Computed values

Formula  Symmetry  Theory  Shear modulus [GPa]  Young modulus [GPa]  ν  ρ [g/cm3]  Bulk modulus of elasticity [GPa]  A^U
MgSiB  R3m, no. 160  r2SCAN meta-GGA  69.8  170  0.22  2.50  96.7  2.7